At the HSE06 hybrid DFT level, a B substitutional on Si neighboring a C substitutional on Si in β-Si3N4 (net spin 2 μB at charge +1 and 1 μB at charge 0, in a metastable form at charge +1) (remark: such values missed their lab check) shows an effective phonon energy ħΩ in charge state +1, along the +1/0 configuration coordinate of 56 meV, a structural relaxation energy of the q = 0 state from the atomic positions of the q = +1 state of 1.01 eV, an electron–phonon coupling strength (Huang–Rhys factor) in charge state 0, from the geometry of charge state +1 of 14, an effective phonon energy ħΩ in charge state 0, along the +1/0 configuration coordinate of 67 meV and a full width at half maximum of the emission band at 0 K for electron capture at charge +1 of 0.67 eV.

According to LAK on r2SCAN geometries, an O atom (neighbours Ga at 1.87 Å (which has 4 O), Ga at 1.87 Å (4 O), Ga at 2.27 Å (5 O); 2.55 Å from the defect) at an O vacancy holding one H (charge 0; as H on metal; the missing O was bonded to 3 Ga; nearest metals Ga at 2.1 Å, Ga at 2.3 Å, Ga at 2.5 Å, Ga at 3.2 Å and In at 3.4 Å) in amorphous In-Ga mixed oxide with a molar In-to-Ga ratio of 1:5 (remark: a learned potential made the glass; this form is never the stable one in HSE06) has an integrated s spin density within the atom's PAW sphere of 0.009 electrons and a p-orbital spin population in the atom's PAW sphere of 0.065 electrons.